| compound | symmetry | method | electronic density of states near the Fermi level (within about 0.2 eV) [states/eV per atom] |
|---|---|---|---|
| NbCrAlC | P63mc | PBE | 0.540 |